Computed values

compound	case	method	remark	harm. freq. [cm-1]
SiO2 (amorphous, surface OH: 4.1 nm⁻²)	gain peak (mostly the O-H stretch of hydrogen-bonded OH bonded to Si) in the infrared difference spectrum (after less before, reacting groups only, field normal to the surface, 20 cm-1 line width) of the step O-H* + O-MoOCl3* → (O)2MoOCl2* + HCl (earlier: MoOCl4 binds at O-H and loses Cl as HCl), lateral cell size 1.5 nm²	r2SCAN+rVV10	such values missed their lab check in r2SCAN+rVV10; one small patch, and a learned potential made the glass; the product may have lower forms	3543